PET-OMAD-S (machine-learned potential) run on C1 Ge3 Si6 Sn2 in C2 finished: B0 = 81 GPa
hybrid DFT (HSE06) run on C6 Mn2 P6 Ru1 in P-31m (remark: not the ground state) finished: B0 = 22 GPa
PET-OMat-S+D3(BJ) (machine-learned potential) run on As4 Be1 Sn2 Zn1 in I-4 finished: B0 = 62 GPa
PET-OMat-S (machine-learned potential) run on ordered MgGe0.5Si0.5As2 in I-4 finished: B0 = 54 GPa
DFT (PBEsol) run on Ir1 Ru1 W2 in Cmmm finished: B0 = 350 GPa
DFT (PBEsol) run on Bi2 O6 Se1 in Ccce finished: B0 = 114 GPa
HISS run on AuZn2Al6 in P-62m finished: B0 = 65 GPa
PET-OMat-S+D3(BJ) (machine-learned potential) run on F6 N1 O2 V1 in Cmmm finished: B0 = 19 GPa